Simulation summary

- aqueous-phase reaction of HF, aided by H$_{3}$O⁺, with the silicon nitride model compound Si(NH$_{2}$)$_{2}$F-NHSiH$_{3}$ to break the Si–N bond, with 3 extra water molecules treated explicitly, 1 mol L⁻¹ preassembled etchant, via an associative pathway: DLPNO-CCSD(T)/CBS//B3LYP-D4 plus ωB97M-V/SMD solvation (remark: this method missed its lab check) G(TS4) − G(separated reactants) at 25 °C (TS4 involving 2 H transfers) -89.3 kJ mol⁻¹, ΔG for forming the fourth intermediate, an adduct, from the isolated reactants at 25 °C -152.4 kJ mol⁻¹, free energy of TS5 (Si-N bond breaking) at 25 °C with respect to the separated reactants -127.1 kJ mol⁻¹, Gibbs free energy of the product complex relative to the separated reactants at 25 °C -166.1 kJ mol⁻¹
- interstitial Ru in amorphous ZrO$_{2}$, averaged over the lowest-energy site in each cell: PBEsol on r2SCAN geometries (remark: not checked against measurements; a learned potential made the glass; this method may prefer other sites) (−/0) acceptor level above the valence band 3.41 eV